Q: What does r2SCAN meta-GGA give for MgCuSn (F-43m) (r2SCAN structure)?
A: The ρ₀ × λ, isotropic constant electron mean free path is 10.7 ×10⁻¹⁶ Ω m².

Task: estimate the HSE06 hybrid DFT result for NbCoSi (Pnma) (r2SCAN structure, axes b < a < c).
Answer: a-axis ρ₀λ figure of merit in the constant-mean-free-path approximation 63.4 ×10⁻¹⁶ Ω m², ρ₀λ product along b (constant mean free path approximation) 35.7 ×10⁻¹⁶ Ω m², ρ₀λ product along c (constant mean free path approximation) 44.2 ×10⁻¹⁶ Ω m² and resistivity × mean free path (constant MFP, based on direction-averaged conductivity) 45.2 ×10⁻¹⁶ Ω m²

Task: estimate the DFT (PBEsol) result for Zr4Al3 (P6/mmm) (r2SCAN structure).
Answer: a-axis ρ₀λ figure of merit in the constant-mean-free-path approximation 20.0 ×10⁻¹⁶ Ω m², ρ₀λ product along c (constant mean free path approximation) 11.6 ×10⁻¹⁶ Ω m² and resistivity × mean free path (constant MFP, based on direction-averaged conductivity) 16.1 ×10⁻¹⁶ Ω m²

Q: What does DFT (PBEsol) give for HfRe<sub>2</sub> (P6<sub>3</sub>/mmc) (r²SCAN geometry)?
A: The a-axis ρ₀λ figure of merit in the constant-mean-free-path approximation is 12.9 ×10⁻¹⁶ Ω m², the ρ₀λ product along c (constant mean free path approximation) is 10.6 ×10⁻¹⁶ Ω m² and the resistivity × mean free path (constant MFP, based on direction-averaged conductivity) is 12.0 ×10⁻¹⁶ Ω m².

Q: What does LAK give for A15 Ta<sub>3</sub>Sb (r²SCAN geometry)?
A: The ρ₀ × λ, isotropic constant electron mean free path is 30.6 ×10⁻¹⁶ Ω m².

Q: What does LAK give for β-LiSn (I41/amd) (r2SCAN structure)?
A: The a-axis ρ₀λ figure of merit in the constant-mean-free-path approximation is 19.6 ×10⁻¹⁶ Ω m², the ρ₀λ product along c (constant mean free path approximation) is 19.6 ×10⁻¹⁶ Ω m² and the resistivity × mean free path (constant MFP, based on direction-averaged conductivity) is 19.6 ×10⁻¹⁶ Ω m².

Q: What does DFT (PBEsol) give for L12 NbRu3 (Pm-3m) (r2SCAN structure)?
A: The ρ₀ × λ, isotropic constant electron mean free path is 4.84 ×10⁻¹⁶ Ω m².

Q: What does r2SCAN + SOC give for ZrVP (Pnma) (r2SCAN structure, axes b < a < c)?
A: The a-axis ρ₀λ figure of merit in the constant-mean-free-path approximation is 20.0 ×10⁻¹⁶ Ω m², the ρ₀λ product along b (constant mean free path approximation) is 25.7 ×10⁻¹⁶ Ω m², the ρ₀λ product along c (constant mean free path approximation) is 22.2 ×10⁻¹⁶ Ω m² and the resistivity × mean free path (constant MFP, based on direction-averaged conductivity) is 22.4 ×10⁻¹⁶ Ω m².

Task: estimate the r2SCAN + SOC result for D022 Al<sub>3</sub>Nb (r²SCAN geometry).
Answer: a-axis ρ₀λ figure of merit in the constant-mean-free-path approximation 90.0 ×10⁻¹⁶ Ω m², ρ₀λ product along c (constant mean free path approximation) 70.0 ×10⁻¹⁶ Ω m² and resistivity × mean free path (constant MFP, based on direction-averaged conductivity) 82.2 ×10⁻¹⁶ Ω m²

Task: estimate the LAK result for Pt3Bi2S2 (I213) (r2SCAN structure).
Answer: ρ₀ × λ, isotropic constant electron mean free path 36.1 ×10⁻¹⁶ Ω m²

Q: What does LAK give for Pt2Al3 (P-3m1) (r2SCAN structure)?
A: The a-axis ρ₀λ figure of merit in the constant-mean-free-path approximation is 14.4 ×10⁻¹⁶ Ω m², the ρ₀λ product along c (constant mean free path approximation) is 29.3 ×10⁻¹⁶ Ω m² and the resistivity × mean free path (constant MFP, based on direction-averaged conductivity) is 17.3 ×10⁻¹⁶ Ω m².

Q: What does DFT (PBEsol) give for MoZn<sub>7</sub> (Fm-3m) (r²SCAN geometry)?
A: The ρ₀ × λ, isotropic constant electron mean free path is 17.6 ×10⁻¹⁶ Ω m².

Task: estimate the r2SCAN + SOC result for IrTe<sub>2</sub> (C2/m) (crystal structure from r²SCAN, cell edges b, c, a in order of increasing length).
Answer: resistivity × mean free path (constant MFP, based on direction-averaged conductivity) 58.5 ×10⁻¹⁶ Ω m²

Q: What does DFT (PBEsol) give for HfRhSi (Pnma) (relaxed using the r2SCAN functional, b the shortest axis and c the longest)?
A: The a-axis ρ₀λ figure of merit in the constant-mean-free-path approximation is 21.8 ×10⁻¹⁶ Ω m², the ρ₀λ product along b (constant mean free path approximation) is 15.5 ×10⁻¹⁶ Ω m², the ρ₀λ product along c (constant mean free path approximation) is 13.7 ×10⁻¹⁶ Ω m² and the resistivity × mean free path (constant MFP, based on direction-averaged conductivity) is 16.4 ×10⁻¹⁶ Ω m².

Q: What does DFT (PBEsol) give for ZrIrSi (Pnma) (r2SCAN structure, axes b < a < c)?
A: The a-axis ρ₀λ figure of merit in the constant-mean-free-path approximation is 25.2 ×10⁻¹⁶ Ω m², the ρ₀λ product along b (constant mean free path approximation) is 17.4 ×10⁻¹⁶ Ω m², the ρ₀λ product along c (constant mean free path approximation) is 14.7 ×10⁻¹⁶ Ω m² and the resistivity × mean free path (constant MFP, based on direction-averaged conductivity) is 18.1 ×10⁻¹⁶ Ω m².

Q: What does HSE06 hybrid DFT give for V<sub>3</sub>B<sub>4</sub> (Immm) (crystal structure from r²SCAN, cell edges a, b, c in order of increasing length)?
A: The a-axis ρ₀λ figure of merit in the constant-mean-free-path approximation is 8.49 ×10⁻¹⁶ Ω m², the ρ₀λ product along b (constant mean free path approximation) is 10.5 ×10⁻¹⁶ Ω m², the ρ₀λ product along c (constant mean free path approximation) is 10.8 ×10⁻¹⁶ Ω m² and the resistivity × mean free path (constant MFP, based on direction-averaged conductivity) is 9.83 ×10⁻¹⁶ Ω m².

Q: What does HSE06 hybrid DFT give for LiAg2Ge (Fm-3m) (r2SCAN structure)?
A: The ρ₀ × λ, isotropic constant electron mean free path is 11.7 ×10⁻¹⁶ Ω m².

Task: estimate the r2SCAN + SOC result for Rh<sub>4</sub>Pb<sub>5</sub> (Fmmm) (crystal structure from r²SCAN, cell edges a, b, c in order of increasing length).
Answer: a-axis ρ₀λ figure of merit in the constant-mean-free-path approximation 40.7 ×10⁻¹⁶ Ω m², ρ₀λ product along b (constant mean free path approximation) 38.3 ×10⁻¹⁶ Ω m², ρ₀λ product along c (constant mean free path approximation) 21.5 ×10⁻¹⁶ Ω m² and resistivity × mean free path (constant MFP, based on direction-averaged conductivity) 30.9 ×10⁻¹⁶ Ω m²

Task: estimate the HSE06 hybrid DFT result for LuNi<sub>4</sub>As<sub>2</sub> (P4<sub>2</sub>/mnm) (r²SCAN geometry).
Answer: a-axis ρ₀λ figure of merit in the constant-mean-free-path approximation 16.9 ×10⁻¹⁶ Ω m², ρ₀λ product along c (constant mean free path approximation) 14.1 ×10⁻¹⁶ Ω m² and resistivity × mean free path (constant MFP, based on direction-averaged conductivity) 15.8 ×10⁻¹⁶ Ω m²

Task: estimate the LAK result for YNiIn<sub>2</sub> (Cmcm) (r2SCAN cell and atomic positions, with b > c > a).
Answer: a-axis ρ₀λ figure of merit in the constant-mean-free-path approximation 14.3 ×10⁻¹⁶ Ω m², ρ₀λ product along b (constant mean free path approximation) 21.9 ×10⁻¹⁶ Ω m², ρ₀λ product along c (constant mean free path approximation) 25.0 ×10⁻¹⁶ Ω m² and resistivity × mean free path (constant MFP, based on direction-averaged conductivity) 19.3 ×10⁻¹⁶ Ω m²

Task: estimate the LAK result for Au2Be (I4/mmm) (remark: not checked against measurements).
Answer: a-axis ρ₀λ figure of merit in the constant-mean-free-path approximation 8.71 ×10⁻¹⁶ Ω m², ρ₀λ product along c (constant mean free path approximation) 8.81 ×10⁻¹⁶ Ω m² and direction-averaged ρ₀λ product (constant mean free path approximation) 8.75 ×10⁻¹⁶ Ω m²

Task: estimate the TASK result for rock salt LuS (remark: not checked against measurements).
Answer: ρ₀ × λ, isotropic constant electron mean free path 9.39 ×10⁻¹⁶ Ω m²

Task: estimate the LAK result for Zr<sub>3</sub>Cu<sub>2</sub>Zn (Fd-3m) (r²SCAN geometry).
Answer: ρ₀ × λ, isotropic constant electron mean free path 18.2 ×10⁻¹⁶ Ω m²

Q: What does DFT (PBEsol) give for LaPdCd<sub>2</sub> (Cmcm) (r2SCAN cell and atomic positions, with b > c > a)?
A: The a-axis ρ₀λ figure of merit in the constant-mean-free-path approximation is 14.3 ×10⁻¹⁶ Ω m², the ρ₀λ product along b (constant mean free path approximation) is 36.9 ×10⁻¹⁶ Ω m², the ρ₀λ product along c (constant mean free path approximation) is 23.5 ×10⁻¹⁶ Ω m² and the resistivity × mean free path (constant MFP, based on direction-averaged conductivity) is 21.5 ×10⁻¹⁶ Ω m².

Q: What does HSE06 hybrid DFT give for Pd<sub>2</sub>PbBi (Cmc2<sub>1</sub>) (relaxed using the r2SCAN functional, b the shortest axis and c the longest)?
A: The a-axis ρ₀λ figure of merit in the constant-mean-free-path approximation is 18.8 ×10⁻¹⁶ Ω m², the ρ₀λ product along b (constant mean free path approximation) is 18.4 ×10⁻¹⁶ Ω m², the ρ₀λ product along c (constant mean free path approximation) is 25.9 ×10⁻¹⁶ Ω m² and the resistivity × mean free path (constant MFP, based on direction-averaged conductivity) is 20.5 ×10⁻¹⁶ Ω m².

Task: estimate the DFT (PBEsol) result for Na<sub>2</sub>HgPb (Cmcm) (DFT structure at the r2SCAN level, a axis longest and c shortest).
Answer: a-axis ρ₀λ figure of merit in the constant-mean-free-path approximation 134 ×10⁻¹⁶ Ω m², ρ₀λ product along b (constant mean free path approximation) 29.8 ×10⁻¹⁶ Ω m², ρ₀λ product along c (constant mean free path approximation) 30.2 ×10⁻¹⁶ Ω m² and resistivity × mean free path (constant MFP, based on direction-averaged conductivity) 40.5 ×10⁻¹⁶ Ω m²

Q: What does r2SCAN + SOC give for Pd<sub>7</sub>Se<sub>2</sub> (P2<sub>1</sub>/c) (relaxed using the r2SCAN functional, b the shortest axis and c the longest)?
A: The resistivity × mean free path (constant MFP, based on direction-averaged conductivity) is 26.4 ×10⁻¹⁶ Ω m².

Q: What does HSE06 hybrid DFT give for epsilon-Ti2N (P42/mnm) (remark: not checked against measurements)?
A: The a-axis ρ₀λ figure of merit in the constant-mean-free-path approximation is 21.0 ×10⁻¹⁶ Ω m², the ρ₀λ product along c (constant mean free path approximation) is 7.29 ×10⁻¹⁶ Ω m² and the direction-averaged ρ₀λ product (constant mean free path approximation) is 12.9 ×10⁻¹⁶ Ω m².

Task: estimate the LAK result for Ta<sub>2</sub>N (P-31m) (r²SCAN geometry).
Answer: a-axis ρ₀λ figure of merit in the constant-mean-free-path approximation 25.7 ×10⁻¹⁶ Ω m², ρ₀λ product along c (constant mean free path approximation) 10.1 ×10⁻¹⁶ Ω m² and resistivity × mean free path (constant MFP, based on direction-averaged conductivity) 17.0 ×10⁻¹⁶ Ω m²

Q: What does DFT (PBEsol) give for CaIr<sub>2</sub>B<sub>2</sub> (Fddd) (crystal structure from r²SCAN, cell edges a, b, c in order of increasing length)?
A: The a-axis ρ₀λ figure of merit in the constant-mean-free-path approximation is 46.5 ×10⁻¹⁶ Ω m², the ρ₀λ product along b (constant mean free path approximation) is 26.5 ×10⁻¹⁶ Ω m², the ρ₀λ product along c (constant mean free path approximation) is 59.2 ×10⁻¹⁶ Ω m² and the resistivity × mean free path (constant MFP, based on direction-averaged conductivity) is 39.4 ×10⁻¹⁶ Ω m².

Q: What does LAK give for Chevrel-phase YMo<sub>6</sub>S<sub>8</sub> (r²SCAN geometry)?
A: The a-axis ρ₀λ figure of merit in the constant-mean-free-path approximation is 106 ×10⁻¹⁶ Ω m², the ρ₀λ product along c (constant mean free path approximation) is 23.0 ×10⁻¹⁶ Ω m² and the resistivity × mean free path (constant MFP, based on direction-averaged conductivity) is 48.1 ×10⁻¹⁶ Ω m².

Task: estimate the LAK result for WC-type NbN (P-6m2) (r2SCAN structure).
Answer: a-axis ρ₀λ figure of merit in the constant-mean-free-path approximation 117 ×10⁻¹⁶ Ω m², ρ₀λ product along c (constant mean free path approximation) 188 ×10⁻¹⁶ Ω m² and resistivity × mean free path (constant MFP, based on direction-averaged conductivity) 134 ×10⁻¹⁶ Ω m²